Calculated properties

Calculations on ε-FeSi (P2₁3) (-1% (111) biaxial strain) with PBEsol yield a strain-induced change in total energy of 3.678 meV atom⁻¹ and an average in-plane stress (tensile positive) of -5.299 GPa. With r2SCAN, we obtain for Ti2Si3C5 (R3m) (+3% biaxial strain in the (0001) plane) a strain-induced change in total energy of 26.18 meV atom⁻¹ and an average in-plane stress (tensile positive) of 11.81 GPa. Calculations on PbSnS2 (R-3m) (+1.5% biaxial strain in the (11-20) plane, other dimensions held) with PBEsol yield a strain-induced change in total energy of 4.548 meV atom⁻¹ and an average in-plane stress (tensile positive) of 1.976 GPa. With PBEsol, we obtain for monoclinic Mg₅ZnO₆ (C2/m) (+4.5% [001]/[010] shear strain) a strain-induced change in total energy of 5.193 meV atom⁻¹ and a σ_shear of 3.937 GPa. With GFN1-xTB (tight binding), we obtain for zinc-blende AlP (F-43m) (+3% uniaxial strain along [001]) a strain-induced change in total energy of 4.133 meV atom⁻¹ and a tension-positive uniaxial stress of 2.096 GPa. Calculations on monoclinic In₃AlN₄ (Pm) (uniaxial strain ε = +2% along [100]) with PET-OMAD-S (machine-learned potential) yield a strain-induced change in total energy of 3.920 meV atom⁻¹ and a tension-positive uniaxial stress of 4.410 GPa. With MACE-MPA-0 (machine-learned potential), we obtain for Cu2CdSnO4 (C2/m) (-1.5% biaxial strain in the (001) plane) a strain-induced change in total energy of 4.143 meV atom⁻¹ and an average in-plane stress (tensile positive) of -3.012 GPa. With PET-OMat-S (machine-learned potential), we obtain for rhombohedral PtCu₆ (R3̄m) (-2% (0001) biaxial strain) a strain-induced change in total energy of 9.511 meV atom⁻¹ and an average in-plane stress (tensile positive) of -6.388 GPa.